DFT results

| Compound | Symmetry | System | Theory | Remark | Result |
|---|---|---|---|---|---|
| Y2Si3Al3 | Pmmm, no. 47 | - | r2SCAN+SOC | - | near-Fermi-level density of states (DOS, window half-width ≈ 0.2 eV) 0.379 states/eV per atom |
| Sc6Tl2InS3 | C2/m, no. 12 | - | r2SCAN meta-GGA | - | minimum optical phonon frequency ω_min at the Γ point (imaginary modes negative) 54.56 cm-1 |
| BaAuZn2Sn | I4mm, no. 107 | - | GGA-PBEsol | - | elastic constant C33 89.40 GPa; elastic constant C44 26.12 GPa; ħω_p (directional average) 4.916 eV; intraband plasma energy for polarisation parallel to the basal plane 4.842 eV; Drude plasma frequency for light polarized along c 5.060 eV; ρ0λ averaged over transport directions 15.72 10⁻¹⁶ Ω m² |
| ordered Ga0.25Al0.25In0.5As0.5P0.25Sb0.25 | Pm, no. 6 | - | PET-OMat-S (machine-learned potential) | - | ΔEf -0.23 eV atom⁻¹ |
| Ta5Pt3 | Cmmm | - | GGA-PBEsol | - | atomic volume 16.5 Å3/atom |
| MgLu3O | Pm-3m, no. 221 | - | GGA-PBEsol | - | ΔEf -1.17 eV atom⁻¹ |
| B4N2PAs | Pmm2 | - | r2SCAN meta-GGA | doubtful: the gap is so narrow that the bands may be inverted | harmonic mean of the directional hole effective masses 0.267 m_e |
| RuO4 | C2/c | at 1.5 GPa | DFT-LDA | - | atomic volume 12.5 Å3/atom |
| Ba4S3O | C2/m, no. 12 | - | GGA-PBEsol | - | calculated electronic band gap 1.77 eV |
| Heusler HfPd2Sn | - | - | HSE06 hybrid DFT | - | atomic volume 17.6 Å3/atom |
| ordered Ta0.25Nb0.75Se2 | R3m, no. 160 | - | rVV10 | - | near-Fermi-level density of states (DOS, window half-width ≈ 0.4 eV) 0.713 states/eV per atom; highest zone-center phonon frequency of the computed cell 260.2 cm-1 |
| Cu6TaVTe8 | P-4m2, no. 115 | - | HSE06 hybrid DFT | - | calculated electronic band gap 1.51 eV |